First-principles data

formula; space group; theory; K0 [GPa]; experimental value
Cu2SiSSe2; Cmc21; DFT-PBEsol; 80; -
gallium(II) sulfide; Cm; HSE06+D3(BJ); 41; GaS (P63/mmc): bulk modulus = 37 GPa
Nb2GeO6; Cc; HSEsol; 116; -
Pd10Pt2AsP; I4/mmm; PET-MAD-S 1.6 (machine-learned potential); 172; -